compound & space group & system & method & result \\
\hline
orthorhombic strontium scandium oxide (SrSc2O4) & Cmcm & - & PBE0, of the electrons alone, at long wavelengths & birefringence 0.037; n 1.977 \\
Hf3CS3 & P21/m & - & r²SCAN+rVV10 & compression modulus 105 GPa \\
orthorhombic lithium strontium arsenide (LiSrAs) & Pnma & - & G0W0 from r²SCAN (with r²SCAN's spin-orbit coupling added) & calculated minimum direct band gap (G0W0+SOC) 2.16 eV; calculated energy difference between the lowest direct and fundamental quasiparticle gaps (G₀W₀ including spin–orbit coupling) 0.00 eV \\
tetragonal titanium ruthenium silicide (Ti3Ru4Si) & P4/mmm & - & DFT-r2SCAN & density 8.64 g/cm³; formation energy ΔEcp relative to the most competing phases 23 meV per atom; atomisation energy per atom 6.36 eV atom⁻¹; electronic DOS g(EF) 0.10 per eV per atom \\
Lu2WO6 & P2/c & - & DFT-HSE06 & calculated E_gap 4.7 eV \\
tetragonal intermetallic FeCo2 & P4/mmm & - & DFT-r2SCAN & plasma frequency anisotropy ωp,mid/ωp,max along the principal axes 1; fraction of incident solar radiation absorbed by a flat surface 35 %; visible light transmittance of a film 10 nm thick 27 %; quasi-static Q_LSPR (−ε1/ε2) at 633 nm 0.08; reflectance R at λ = 633 nm 52 %; 633 nm reflectivity contrast between light polarizations 0 points \\
monoclinic rubidium scandium telluride (RbSc5Te8) & C2/m & - & DFT-HSE06 & calculated E_gap 1.0 eV \\
TiS & P63/mmc & (21-30) surface & DFT-PBEsol & surface energy 1.5 J m-2 \\